{"compound": "CsAgH2", "space_group": "C2/c", "method": "r²SCAN", "average volume per atom [Å³ per atom]": 22.4}